Fe2Mo3N6 (space group P63/mcm) | DFT-r2SCAN | calculated band gap 0.00 eV
Hg3SO4 (space group C2/m) | r2SCAN+D4 | D_calc 7.78 g cm⁻³ | energy above the lowest-energy combination of other phases 42 meV/atom
Cu3Tc4O12 (space group Im-3) | DFT-r2SCAN | volume per atom 10.6 Å3/atom
Li2MgFeH6 (space group P-3m1) | DFT-r2SCAN | calculated band gap 1.77 eV
LiCoAlF6 (space group P42nm) | r2SCAN+U (remark: the magnetic order is undecided) | magnetization M 0.33 μ_B/atom
K3Ag2AuBi2 (space group C2/m) | DFT-HSE06 | calculated band gap 1.26 eV
rhombohedral BiFeO3 (space group R3c) | r2SCAN+U | D_calc 8.29 g cm⁻³ | energy above the lowest-energy combination of other phases 4 meV/atom; vs experimental value: density 8.4 g/cm³
NaYCl4 (space group I41/a) | r2SCANh | magnetization M 0.00 μ_B/atom
LiSrVF6 (space group P-31c), element: Li | r2SCAN+U | average binding energy of the Li atoms 4.01 eV atom⁻¹ | mean deinsertion voltage from the starting composition to the Li-free host 4.01 V | volume change upon lithium uptake relative to the lithium-free structure 3.6 % | energy of the fully Li-extracted structure relative to competing phases 22 meV/atom | average voltage for full Li extraction 4.01 V
LiBaYSe3 (space group Cmcm) | r2SCAN+rVV10 | formation energy per atom -2.13 eV atom⁻¹
Ba2Cu3O4Br2 (space group I4/mmm) | r2SCAN+rVV10 | formation energy per atom -1.68 eV atom⁻¹
BaSr4O5 (space group R-3m) | HSEsol | formation energy per atom -2.80 eV atom⁻¹